DFT results

Compound	Space group	System	Functional	Remark	Result
tantalum arsenide	No. 109	freestanding (001) thin film (t = 1.17 nm), 8 atomic planes, different top and bottom terminations (top: Ta), ordered array of 8.4 H adatoms per nm² on the upper surface	PBEsol + non-self-consistent spin-orbit coupling on rescaled r2SCAN geometries	-	DOS at EF per conductor atom 0.516 states/(eV atom)
amorphous Ru36W54C10	-	melt-quenched	LDA on PBEsol geometries	a learned potential made the glass	N(EF) 0.71 states/(eV atom)
Nb3Al	Pm-3n	randomly placed Al vacancies, 6.2 per 100 lattice sites, or 25% of the Al sites	r2SCAN on PBEsol geometries	the lattice partly rebuilt itself on relaxing; not fully relaxed	density of states at the Fermi level 1.0 states/(eV atom)
rhenium	No. 194	freestanding (10-10) thin film (t = 1.91 nm), 16-atomic-layer slab, Re-terminated on both sides with an unrelaxed first interlayer spacing of 0.80 Å	r²SCAN	-	density of states at the Fermi level 0.763 states/(eV atom)